Within r²SCAN, BaAu2Al2 (No. 139) is found to have a permittivity at 633 nm (ε1) of -11 and a permittivity at 633 nm (ε2) of 12.
Pr2Zn17 (R-3m) was studied in r²SCAN, where its permittivity at 633 nm (ε1) equals 2.9 and its permittivity at 633 nm (ε2) equals 30.
YPt4Ga2Al (R-3m) was studied in r²SCAN, where its permittivity at 633 nm (ε1) equals -8.8 and its permittivity at 633 nm (ε2) equals 19.
Within r²SCAN, YSc5Pd6 (No. 65) is found to have a permittivity at 633 nm (ε1) of -5.5 and a permittivity at 633 nm (ε2) of 5.9.